Simulation summary

Within HLE17, Na2AuGaF6 [C2/m, No. 12] (same cell size and shape as Ag2AuGaF6) (remark: doubtful) is found to have a hole conductivity effective mass (directional harmonic mean) of 6.508 mₑ.

NbW8 [I4/mmm, No. 139] (under biaxial strain of -1.5% in the (001) plane) was studied in OFR2, where its electronic DOS in a window of about ±0.2 eV centered on the Fermi energy equals 0.391 states/eV per atom.

YbMn2Ga2 [I4/mmm, No. 139] was studied in MS-B86bl (remark: not the ground state; 4f moments left out), where its electronic DOS in a window of about ±0.2 eV centered on the Fermi energy equals 0.781 states/eV per atom, its near-EF spin polarization equals -52.67 % and its maximum spin magnetic moment on a single atom equals 3.219 μ_B.

V4Pd5Pt3 [C2, No. 5] (under biaxial strain of +4.5% in the (001) plane) was studied in PET-OMat-S (machine-learned potential), where its E(ε) − E(0) equals 40.46 meV/atom and its mean in-plane stress σ∥ (positive = tensile) equals 8.801 GPa.

Pb2Zn2SSe3 [R3m, No. 160] was studied in MACE-MPA-0 (machine-learned potential), where its volume per atom equals 29.3 Å^3/atom.

Within PBEsol, CaCu2SiSe3Te [Ama2, No. 40] (remark: doubtful) is found to have a hole conductivity effective mass (directional harmonic mean) of 0.314 mₑ.

Within LDA, Y3InAlN5 [R3m] is found to have a CBM effective mass of 0.38 mₑ.

Within r2SCAN, Ba4PtLi [C2/m, No. 12] is found to have an electronic DOS in a window of about ±0.2 eV centered on the Fermi energy of 0.856 states/eV per atom.